Compound & Symmetry & Case & Method & Remark & Result \\
\hline
ordered MgS$_{0.5}$Se$_{0.5}$ & Cm & - & SCAN & - & direction-averaged hole mass m$_{h}$ (harmonic mean) 0.776 m0 \\
AlZnScO$_{4}$ & R3m & biaxial ε$_{∥}$ = -2%, (0001) plane & PBEsol & doubtful & direction-averaged hole mass m$_{h}$ (harmonic mean) 1.808 m0 \\
InSc$_{2}$YN$_{4}$ & P2/m & ε_[001] = -1%, uniaxial & PBE & - & direction-averaged hole mass m$_{h}$ (harmonic mean) 0.412 m0; elastic strain energy 1.282 meV atom⁻¹; uniaxial stress (tension positive) -3.020 GPa \\
TiSiO$_{4}$ & Cmmm & - & LDA & - & direction-averaged hole mass m$_{h}$ (harmonic mean) 1.864 m0 \\
Sn$_{2}$GeSi$_{3}$N$_{8}$ & Pm & ε_[001] = -2.4%, uniaxial & PBE & doubtful & direction-averaged hole mass m$_{h}$ (harmonic mean) 1.649 m0 \\
TiSi2O6 & C222 & +2.4% biaxial strain in the (100) plane & LDA & doubtful & direction-averaged hole mass m$_{h}$ (harmonic mean) 1.971 m0 \\
ordered Sn$_{0.0625}$Ge$_{0.0625}$Si$_{0.875}$ & P$\bar{4}$2m & - & PBE & - & direction-averaged hole mass m$_{h}$ (harmonic mean) 0.210 m0 \\
LaSO & Cmce & - & PBEsol & doubtful & direction-averaged hole mass m$_{h}$ (harmonic mean) 0.882 m0 \\
Y$_{3}$O$_{4}$Cl & P4/mmm & - & PBE & - & direction-averaged hole mass m$_{h}$ (harmonic mean) 1.148 m0 \\
In$_{2}$Te$_{5}$ & I4/m & - & SCAN & - & direction-averaged hole mass m$_{h}$ (harmonic mean) 0.434 m0 \\
cinnabar (HgS) & P3221 & -0.75% biaxial strain in the (10-10) plane & PBE+D3(BJ) & doubtful & direction-averaged hole mass m$_{h}$ (harmonic mean) 1.178 m0 \\
TcNaO$_{4}$ & I4$_{1}$/a & P = 3 GPa & BLYP & - & direction-averaged hole mass m$_{h}$ (harmonic mean) 2.653 m0 \\